Calculated properties

With rev-vdW-DF2, we obtain for the reaction Sc(Me-amd)(Cp)* → Sc(Me-amd)* + (Cp)* on Al/Sc-terminated Al3Sc(111) (Me-amd: N,N'-dimethylacetamidinate) (remark: DFT didn't follow the whole path) a breaking Sc-C bond distance at the TS of 4.20 angstrom, an imaginary frequency of the transition state (magnitude, rigid slab) of 40 cm⁻¹, a net Bader charge of the adsorbate at the transition state of 0.20 e and a ZPE correction to E<sub>a</sub>,fwd of -0.02 eV.